Calculated properties

CaCu6As2 (P4/mmm) / r²SCAN / size of the As NMR quadrupolar coupling CQ 114 MHz / highest nuclear quadrupole resonance frequency of arsenic 57.2 MHz
NbAs (I41md) / r²SCAN / size of the As NMR quadrupolar coupling CQ 20.1 MHz / highest nuclear quadrupole resonance frequency of arsenic 10.2 MHz